First-principles data

At the r²SCAN level, CdAlGaSe2Te2 (C2) shows a hole mass (harmonic mean over directions) of 0.355 m_e.
According to r²SCAN, Al2STe2 (Imm2) has a hole mass (harmonic mean over directions) of 0.618 m_e, a shear modulus (Hill average) of 17.73 GPa, a Young's modulus (Hill average) of 43.21 GPa, a Poisson's ratio (Hill average) of 0.219 and a longitudinal speed of sound in a polycrystal of 3.588 km/s.
According to r²SCAN, HfSn2GeO8 (Imm2) has a hole mass (harmonic mean over directions) of 1.580 m_e.
At the r²SCAN level, AcAgOSe (P4/nmm) shows a hole mass (harmonic mean over directions) of 0.478 m_e.
At the GGA-PBEsol level, K4CdAs2 (R-3m) (at 4 GPa) (remark: doubtful) shows a hole mass (harmonic mean over directions) of 1.950 m_e.
According to GGA-PBEsol, RaTe3 (P-421m) (remark: doubtful) has a hole mass (harmonic mean over directions) of 0.554 m_e.
At the LDA level, LiCuAl2SeTe3 (P1) shows a hole mass (harmonic mean over directions) of 0.397 m_e.
According to EV93, CaLa2SnO6 (R3) has a hole mass (harmonic mean over directions) of 1.520 m_e.
At the GGA-PBEsol level, Cs2Cd2BrCl5 (Cm) shows a hole mass (harmonic mean over directions) of 2.515 m_e, a shear modulus (Hill average) of 10.29 GPa, a Young's modulus (Hill average) of 27.28 GPa, a Poisson's ratio (Hill average) of 0.326 and a longitudinal speed of sound in a polycrystal of 3.052 km/s.
According to LDA, MgTl2Cl4 (C2/m) has a hole mass (harmonic mean over directions) of 1.048 m_e.
According to r2SCAN+SOC, Ag3Cl2At (Imm2) has a hole mass (harmonic mean over directions) of 0.546 m_e.
At the LDA level, MgAg2Te2 (P-3m1) shows a hole mass (harmonic mean over directions) of 0.440 m_e, a shear modulus (Hill average) of 23.57 GPa, a Young's modulus (Hill average) of 62.85 GPa, an elastic constant C11 of 87.76 GPa and an elastic constant C12 of 54.39 GPa.
At the LDA+U level, ZnSiN2 (P3m1) shows a hole mass (harmonic mean over directions) of 0.736 m_e.
At the r2SCAN+D4 level, Cd6SeS3Te2 (C2) shows a hole mass (harmonic mean over directions) of 0.272 m_e and an energy of mixing from Cd3Se2Te and Cd3S2Te in the I-4m2 structure of 1.092 meV/atom.
At the SCAN+rVV10 level, Ba2CdO3 (Immm) (remark: doubtful) shows a hole mass (harmonic mean over directions) of 0.997 m_e.
According to mBJ, KBeN (Cmce) (remark: doubtful) has a hole mass (harmonic mean over directions) of 2.728 m_e.
According to r²SCAN, Be3Zn2O5 (R3m) has a hole mass (harmonic mean over directions) of 1.453 m_e.
At the r2SCAN+rVV10 level, TlIn3F4 (I4mm) shows a hole mass (harmonic mean over directions) of 0.811 m_e and a highest zone-centre vibration of the computed cell of 286.0 cm⁻¹.
According to PBEsol+U, NiHgF6 (R-3) has a hole mass (harmonic mean over directions) of 3.154 m_e.
According to SCAN, YLuTa2O8 (C2) has a hole mass (harmonic mean over directions) of 1.815 m_e.
At the r²SCAN level, BaNiF6 (R-3) (remark: doubtful) shows a hole mass (harmonic mean over directions) of 5.605 m_e.
According to GGA-PBEsol, In2Al5P3As4 (R3m) has a hole mass (harmonic mean over directions) of 0.286 m_e.
According to LDA (VWN), Ba3MgO4 (Pm-3m) has a hole mass (harmonic mean over directions) of 0.834 m_e.
At the GGA-PBEsol level, BeLiAgGeS4 (I-4) (remark: doubtful) shows a hole mass (harmonic mean over directions) of 0.855 m_e.